At the ωB97M-V//r²SCAN+rVV10 level, InCl3 adsorbed on Si(100)-(2×1), with one OH and one H on each dimer, and every OH on the same side of the row (coverage 0.85 per nm², intact) (remark: not checked against measurements; counts from the monomer, though the vapour can be largely dimers) shows an adsorption energy (negative if bound) of -1.54 eV. At the RPBE//rev-vdW-DF2 level, C$_6$H$_6$/Ru(10-15) (remark: the same calculation in rev-vdW-DF2 missed its lab check) shows an adsorption energy (negative if bound) of -0.93 eV and a formation energy (against CH4(g) and H2(g)) of 6.07 eV. According to ωB97M-V//r²SCAN+rVV10, BrF$_3$-adsorbed α-cristobalite SiO$_2$ (101) surface, 4.9 single silanol groups/nm² (molecularly adsorbed at 0.61 per nm²) (remark: the same calculation in r2SCAN+rVV10 missed its lab check) has an adsorption energy (negative if bound) of -0.77 eV. At the r²SCAN+rVV10 level, TaCl$_5$ on clean Mo(110) (molecularly adsorbed at 0.89 per nm²) (remark: this method missed its lab check; at best metastable, as a reacted form is lower in r2SCAN+rVV10) shows an adsorption energy (negative if bound) of -4.44 eV. According to r²SCAN+rVV10//rev-vdW-DF2, adsorbed HI on Si-terminated CoSi$_2$(111) (remark: the same calculation in rev-vdW-DF2 missed its lab check; some starts fell apart, so it may be short-lived) has an adsorption energy (negative if bound) of -0.28 eV. At the RPBE-D3//r²SCAN+rVV10 level, HCl on fluorinated anatase TiO$_2$(101) (5.2 terminal and 5.2 bridging F per nm²) (molecularly adsorbed at 0.86 per nm²) (remark: not checked against measurements) shows an adsorption energy (negative if bound) of -0.19 eV. At the HSE06-D3//r²SCAN+rVV10 level, BCl$_3$ adsorbed on an amorphous Al$_2$O$_3$ surface carrying 7.2 F per nm² (molecularly adsorbed at 0.90 per nm²) (remark: not checked against measurements; partly dissociated, with a bond stretched by over 18%; one small patch, and a learned potential made the glass; the surface is metastable, as it has a lower form; at best metastable, as a reacted form is lower in r2SCAN+rVV10; a bond of the surface opens) shows an adsorption energy (negative if bound) of -1.52 eV. According to rev-vdW-DF2//r²SCAN+rVV10, atomic Cl adsorbed on Ge(110), with one H on each top Ge atom (coverage 0.74 per nm²) (remark: not checked against measurements; a bond of the surface opens) has an adsorption energy (negative if bound) of -1.77 eV and an adsorption energy (against half a free Cl2 molecule) of -0.35 eV.